r²SCAN gives a neutral V_Y center (14-fold site) in Y3Ru2Ni (P4/mmm) (24-atom cell, μi = μi(pure element)) (remark: doubtful: a label or description may not fit the structure that was computed) a defect formation enthalpy ΔHf of 5.35 eV.

N12 gives a neutral V_S center (next to 3 Ti) in ordered Hf0.5Ti0.5S2 (P2_1/m) (36-atom cell, μi = μi(pure element)) (remark: doubtful: it includes the strain energy of another functional's geometry) a defect formation enthalpy ΔHf of 1.18 eV.

HSE06 predicts that a neutral V_Pd center in Ti4Nb3Pd (Pmmm) (32-atom cell, μi = μi(pure element)) (remark: doubtful: it includes the strain energy of another functional's geometry) has a defect formation enthalpy ΔHf of 3.35 eV.

PET-OMat-S (machine-learned potential) gives a neutral V_Ni center (site 1 of 3) in Cr3Ni5 (Cmmm) (supercell of 32 atoms, under nickel-rich conditions) a defect formation enthalpy ΔHf of 1.61 eV.

PBEsol gives a neutral O_i center in FeIr2 (P2_1/m) (supercell of 24 atoms, under iridium-rich conditions) a defect formation enthalpy ΔHf of 1.45 eV.

r²SCAN+rVV10 predicts that a neutral La_Zn center (14-fold site) in La4PtZn3 (P4/mmm) (32-atom cell, μi = μi(pure element)) has a defect formation enthalpy ΔHf of 1.07 eV.

PBEsol predicts that a neutral V_Y center (next to 5 Bi and 1 Se) in Y5Bi4Se (I4/m) (30-atom cell, μi = μi(pure element)) has a defect formation enthalpy ΔHf of 2.92 eV.

r²SCAN predicts that a neutral V_Sc center (site 2 of 3) in Sc3MoN4 (P2/c) (32-atom cell, μi = μi(pure element)) has a defect formation enthalpy ΔHf of 5.39 eV.